compound	space group	system	theory	remark	result
corundum (aluminum(III) oxide)	-	Zn(Al)-C(O), most stable geometry for each charge state	HSE06	not checked against measurements	lowest principal value of the elastic dipole (positive if it expands the crystal) (charge +1, Fermi level at the valence band top) 5.4 eV; middle principal value of the elastic dipole (positive if it expands the crystal) (charge +1, Fermi level at the valence band top) 14.3 eV; highest principal value of the elastic dipole (positive if it expands the crystal) (charge +1, Fermi level at the valence band top) 23.8 eV
cubic yttrium sesquioxide	-	V(O)-F(O), in the lowest-energy configuration along its migration path	HSE06	the pair may not be bound; a rival form or path lies close; not checked against measurements	lowest principal value of the elastic dipole (positive if it expands the crystal) (charge +3, Fermi level at the valence band top) 2.2 eV; middle principal value of the elastic dipole (positive if it expands the crystal) (charge +3, Fermi level at the valence band top) 5.5 eV; highest principal value of the elastic dipole (positive if it expands the crystal) (charge +3, Fermi level at the valence band top) 7.1 eV
4H-carborundum	-	Mg(Si)-B(Si), most stable geometry for each charge state	r²SCAN	the spin is unsure; not checked against measurements	lowest principal value of the elastic dipole (positive if it expands the crystal) (charge -1, Fermi level at the valence band top) -3.6 eV; middle principal value of the elastic dipole (positive if it expands the crystal) (charge -1, Fermi level at the valence band top) 0.3 eV; highest principal value of the elastic dipole (positive if it expands the crystal) (charge -1, Fermi level at the valence band top) 7.1 eV
wurtzite AlN	P63mc	C on N's site next to Zn on Al's site, in its lowest form at each charge	r²SCAN	not checked against measurements	lowest principal value of the elastic dipole (positive if it expands the crystal) (charge -1, Fermi level at the valence band top) -0.5 eV; middle principal value of the elastic dipole (positive if it expands the crystal) (charge -1, Fermi level at the valence band top) 15.3 eV; highest principal value of the elastic dipole (positive if it expands the crystal) (charge -1, Fermi level at the valence band top) 15.3 eV
m-zirconium(IV) oxide	-	N(O)-Ga(Zr), most stable geometry for each charge state	DD-r²SCAN	not checked against measurements	lowest principal value of the elastic dipole (positive if it expands the crystal) (charge +4, Fermi level at the valence band top) -2.2 eV; middle principal value of the elastic dipole (positive if it expands the crystal) (charge +4, Fermi level at the valence band top) 14.7 eV; highest principal value of the elastic dipole (positive if it expands the crystal) (charge +4, Fermi level at the valence band top) 17.3 eV
GaN (gallium mononitride)	-	H(i)-S(N), most stable geometry for each charge state	DD-r²SCAN	not checked against measurements	lowest principal value of the elastic dipole (positive if it expands the crystal) (charge 0) 19.7 eV; middle principal value of the elastic dipole (positive if it expands the crystal) (charge 0) 20.2 eV; highest principal value of the elastic dipole (positive if it expands the crystal) (charge 0) 22.8 eV
HfZrO4	Pc	C on O's site next to Sr on Hf's site, an ordered alloy, in its lowest form at each charge	DD-r²SCAN	not checked against measurements	lowest principal value of the elastic dipole (positive if it expands the crystal) (charge 0) 16.5 eV; middle principal value of the elastic dipole (positive if it expands the crystal) (charge 0) 24.5 eV; highest principal value of the elastic dipole (positive if it expands the crystal) (charge 0) 37.4 eV
m-hafnium(IV) oxide	-	Nb(Hf)-Al(Hf), most stable geometry for each charge state	DD-r²SCAN	the pair may not be bound; the supercell may bias an open shell's anisotropy; not checked against measurements	lowest principal value of the elastic dipole (positive if it expands the crystal) (charge -2, Fermi level at the valence band top) -14.5 eV; middle principal value of the elastic dipole (positive if it expands the crystal) (charge -2, Fermi level at the valence band top) 0.1 eV; highest principal value of the elastic dipole (positive if it expands the crystal) (charge -2, Fermi level at the valence band top) 4.4 eV
zinc-blende GaAs	F-43m	Mg on Ga's site next to O on As's site, in its lowest form at each charge	DD-r²SCAN	-	lowest principal value of the elastic dipole (positive if it expands the crystal) (charge 0) -9.0 eV; middle principal value of the elastic dipole (positive if it expands the crystal) (charge 0) -6.7 eV; highest principal value of the elastic dipole (positive if it expands the crystal) (charge 0) 1.2 eV
Si (elemental silicon)	-	Na(i)-Au(Si), most stable geometry for each charge state	DD-r²SCAN	the spin is unsure	lowest principal value of the elastic dipole (positive if it expands the crystal) (charge 0) 0.5 eV; middle principal value of the elastic dipole (positive if it expands the crystal) (charge 0) 14.1 eV; highest principal value of the elastic dipole (positive if it expands the crystal) (charge 0) 15.1 eV
sinoite (disilicon dinitride oxide)	-	point defect Ni(i), in the lowest-energy configuration along its migration path	HSE06	a rival form or path lies close; the supercell may bias an open shell's anisotropy; not checked against measurements	lowest principal value of the elastic dipole (positive if it expands the crystal) (charge +1, Fermi level at the valence band top) -5.0 eV; middle principal value of the elastic dipole (positive if it expands the crystal) (charge +1, Fermi level at the valence band top) -3.3 eV; highest principal value of the elastic dipole (positive if it expands the crystal) (charge +1, Fermi level at the valence band top) -0.9 eV